DFT results

Fe2LiNaAs2 (P4mm) / DFT-PBEsol / calculated electronic band gap: 0.0 eV